crystal & system & theory & remark & result \\
\hline
reaction (CH3)2NNH2* → N(CH3)2* + NH2* on Ru(0001) precovered with 1.3 hfac per nm² & 1.59 nm² cell, hfac: hexafluoroacetylacetonate & optB88-vdW//rev-vdW-DF2 & the same calculation in rev-vdW-DF2 missed its lab check on clean surfaces' barriers & transition-state energy relative to the adsorbed reactant 0.48 eV \\
reaction AlH3(N(CH3)3)* → AlH3* + N(CH3)3* on Mo(110) precovered with 2.3 (Cp) per nm² & 1.75 nm² surface supercell & rev-vdW-DF2 & this method missed its lab check on clean surfaces' barriers; it may split as it lands & transition-state energy relative to the adsorbed reactant 0.98 eV \\
the reaction NH3* → NH2* + H* on Rh(111) precovered with 9.9 CO per nm² & 1.01 nm² cell & rev-vdW-DF2 & this method missed its lab check on clean surfaces' barriers & transition-state energy relative to the adsorbed reactant 1.98 eV; reverse activation barrier from the separately adsorbed products 0.87 eV; apparent activation barrier, referenced to the gas-phase reactant 0.44 eV; coverage-induced shift of the transition-state energy from its clean-surface value, both relative to the gas phase 0.21 eV \\
transfer of one oxygen atom from HCOOH* to the surface, leaving CHOH*, on Ir(211) initially covered with 1.6 Cp rings/nm² & 1.82 nm² surface supercell & optB88-vdW//rev-vdW-DF2 & the same calculation in rev-vdW-DF2 missed its lab check on clean surfaces' barriers & transition-state energy relative to the adsorbed reactant 0.59 eV; reverse activation barrier from the separately adsorbed products 1.22 eV \\
dissociation of adsorbed HF into adsorbed F and H on Al/Ru-terminated RuAl(110) & - & rev-vdW-DF2 & this method missed its lab check & transition-state energy relative to the adsorbed reactant 0.19 eV; apparent activation barrier, referenced to the gas-phase reactant -0.08 eV \\